Computed values

r2SCAN+rVV10 predicts that the reaction Ta-N + H2 → Ta-H + H-N of one molecule with one Ta-N bond in amorphous Ta3N5 (at one 2.15 Å bond picked as typical, with the attacked Ta bonded to 6 N, and the leaving N to 4 Ta at angles of 77°, 103° and 163° to the bond, at the transition state) (remark: a learned potential made the glass; the attacked bond doesn't fully break) has a Bader charge of the attacked Ta of 2.54 e, a Bader charge of the leaving N of -1.54 e, a Bader charge of the molecule's attacking H of -0.25 e and a Bader charge of the transferred H of 0.20 e.